HSE06 predicts that ScRuNOF6 (space group Ima2) has a calculated minimum direct energy gap of 4.15 eV.

HSE06 gives TlHg3Cd3GeAs3Se12 (space group R3, #146) a calculated minimum direct energy gap of 2.53 eV.

Measurements on CaO (Fm-3m) find a density of 3.3 g/cm³ (298 K). Measurements on CaO (phase not stated) find a smallest direct gap of 6.93 eV (85 K, from exciton states). HSE06 gives CaO (space group Cmmm, #65) a calculated minimum direct energy gap of 4.26 eV, a density ρ of 3.04 g/cm^3 and a ΔE vs. competing phases of 131 meV/atom.

HSE06 gives RbCu2PSe4 (space group P3121) a calculated minimum direct energy gap of 1.98 eV and a calculated Eg^SOC of 1.92 eV.